DFT results

Crystal  Symmetry  Case  Method  Remark  Result
SrO₄Cl₂  -  neutral vacant strontium site in a sheet, supercell of 28 atoms  HSE06 hybrid DFT  -  net spin magnetic moment per cell 2 μB
tetragonal Ag₂TeI₄  I4/m  substitutional phosphorus impurity at the tellurium site, on 1 of 4 sublattice sites  r2SCAN meta-GGA  -  net spin magnetic moment per cell 0.998 μB; largest single-site spin moment (m_max) 0.373 μB
ceria (CeO₂)  -  substitutional hydrogen impurity at the oxygen site, on 1 of 32 sublattice sites  r2SCAN meta-GGA  -  net spin magnetic moment per cell 1 μB; largest single-site spin moment (m_max) 0.081 μB
monoclinic Sr₂FePbO₆  P2₁/c  neutral iron on the lead site, supercell of 40 atoms  HISS  not the ground state  net spin magnetic moment per cell 20 μB; largest single-site spin moment (m_max) 3.938 μB